Simulation summary

zincblende gallium monophosphide [F-43m], F dopant on a P site (FP), 1×10²⁰ cm⁻³ neutral defects, fluorine relaxed off-site into a vacancy–interstitial-like configuration
functional: PBEsol (partly with r²SCAN force constants) + T-matrix and Boltzmann transport
remark: the same calculation in r2SCAN missed its lab check; rough, as an atom is too loosely held to be harmonic
mean defect scattering rate of 0.5 THz phonons: 0.056 ns⁻¹
mean defect scattering rate of 1 THz phonons: 1.1 ns⁻¹
mean defect scattering rate of 1.5 THz phonons: 11 ns⁻¹
mean defect scattering rate of 2 THz phonons: 98 ns⁻¹
mean defect scattering rate of 3 THz phonons: 71 ns⁻¹